DFT results

protolysis reaction MoCl4(g) + HN(CH3)2(g) → Mo(N(CH3)2)Cl3(g) + HCl(g) by transition-state theory with Eckart tunneling on PBE0-D3(BJ)//ωB97X-D3(BJ) (remark: the same calculation in ωB97M-V missed its lab check on rates) => log10 k_HPL at 100 °C (k in cm³/molecule/s) -18.1, log10 k_HPL at 200 °C (k in cm³/molecule/s) -17.2, log10 k_HPL at 300 °C (k in cm³/molecule/s) -16.5, log10 k_HPL at 400 °C (k in cm³/molecule/s) -16.0
gas-phase dissociative electron attachment e⁻ + SnMeBr → SnBr + CH3⁻ by CCSD(T)//ωB97X-D3(BJ) (remark: not checked against measurements) => thermodynamic threshold (T = 0 K) 2.29 eV